Computed values

* KSn2 [P63/mmc], r2SCAN structure: r2SCAN meta-GGA average Fermi velocity 8.82 ×10⁵ m/s
* cubic Laves phase LaPt2, geometry optimized at the r²SCAN level: HSE06 hybrid DFT average Fermi velocity 6.08 ×10⁵ m/s
* Y3WB7 [Cmcm], r2SCAN structure, axes a < c < b: r2SCAN with spin–orbit coupling average Fermi velocity 3.19 ×10⁵ m/s
* Ru4Al3B2 [P4/mmm], geometry optimized at the r²SCAN level: r2SCAN meta-GGA average Fermi velocity 5.01 ×10⁵ m/s
* ZrTi2H4 [Fd-3m], geometry optimized at the r²SCAN level: DFT (PBEsol) (remark: its Fermi surface is small, so slight doping could change this greatly) average Fermi velocity 2.59 ×10⁵ m/s
* TiNiSi-type LaPdSn, geometry optimized at the r²SCAN level, axis convention b < a < c: DFT (PBEsol) average Fermi velocity 3.03 ×10⁵ m/s
* NbBe3 [R-3m], r2SCAN structure: r2SCAN meta-GGA average Fermi velocity 4.25 ×10⁵ m/s
* zirconium carbosulfide MAX phase, geometry optimized at the r²SCAN level: HSE06 hybrid DFT average Fermi velocity 7.33 ×10⁵ m/s